Simulation summary

- Sn4C2TeSe in P-6m2, at 6 GPa: r²SCAN relative volume variation -6.088 %
- KZnCoH6 in P312, No. 149, P = 10 GPa: GGA-PBEsol relative volume variation -17.49 %
- In7GaSe5S3 in P3m1, No. 156, P = 3 GPa: HSE06+D3 relative volume variation -9.091 %
- Zr6MnSn2 in P-62m, No. 189, P = 4 GPa: r²SCAN relative volume variation -3.301 %
- NbMoN2 in R-3m, No. 166, P = 9 GPa: r²SCAN relative volume variation -2.541 %
- Ba2Au6SiGe in P4mm, No. 99, P = 4 GPa: r²SCAN relative volume variation -5.054 %
- Lu2NBi in P4/nmm, at 2 GPa: r²SCAN relative volume variation -2.372 %
- Zr5Ti3Co2Ag6 in I4mm, No. 107, P = 10 GPa: GGA-PBEsol relative volume variation -6.913 %
- TaNb6WC4 in P3m1, at 4 GPa: r²SCAN relative volume variation -1.556 %
- selenium (Se) in R-3m, No. 166, P = 2 GPa: r²SCAN+D3(BJ) relative volume variation -6.312 %
- NiAs-type TiTe in P63/mmc, at 1.5 GPa: r²SCAN relative volume variation -1.663 %
- HfZrTi2N4 in R3m, at 6 GPa: r²SCAN relative volume variation -2.058 %
- lithium hexafluorohafnate (Li2HfF6) in P-31m, No. 162, P = 3 GPa: r²SCAN relative volume variation -3.963 %
- WSe2 in P-6m2, at 0.5 GPa: r²SCAN+rVV10 relative volume variation -1.307 %
- Ga2SiGeO6 in P31m, at 6 GPa: HSE relative volume variation -3.851 %
- ZrNbMo2Cr4C4 in I4mm, No. 107, P = 2.5 GPa: r²SCAN relative volume variation -0.900 %